Computed values

Crystal, Space group, System, Method, Surface energy [J/m²]
YGa₆, P4/nbm, "(101) facet, 11.6 Å thin film", GGA-PBEsol, 1.04
TaPt₂, I4/mmm, "(110) facet, 11.9 Å thin film", MACE-MPA-0 (machine-learned potential), 1.77
CoNi₅, P6̄m2, "(112̄0) facet, 6.1 Å thin film", r²SCAN, 2.48
CaZnGa₃, I4mm, "(100) facet, 4.1 Å thin film", r2SCAN+SOC, 0.91